Calculated properties

r²SCAN predicts that AlBiLa14 (P4/mmm, tetragonal) (remark: metallic, and in good metals electrons carry most of the heat) has a Pugh's ratio B/G of 1.45, a compressional wave velocity of 2.96 km s⁻¹, a transverse acoustic velocity of 1.78 km s⁻¹, a Debye velocity of 1.96 km s⁻¹, a Debye temperature of 179 K and a minimum lattice thermal conductivity of 0.34 W m⁻¹ K⁻¹.